{"compound": "Ag3Cu3Sn2", "space_group": "Pmm2", "method": "SevenNet-l3i5 (machine-learned potential)", "lowest zone-centre optic mode frequency (negative when imaginary) [1/cm]": 38.83}